Computed values

Compound & Symmetry & Functional & ΔH$_{f}$ [eV atom⁻¹] & expt. \\
\hline
PbMgSe$_{2}$ & Pmn2$_{1}$ & SCAN+rVV10 & -0.87 & - \\
MgV2O6 & C2/m & DFT-HSE06 & -2.54 & formation enthalpy -2208.3 kJ/mol (298 K) \\
GaCuKBO$_{4}$ & I$\bar{4}$ & DFT-PBEsol & -1.64 & - \\
Zr$_{2}$TiS$_{3}$Se$_{3}$ & P3m1 & MACE-MPA-0+D3(BJ) (machine-learned potential) & -1.41 & - \\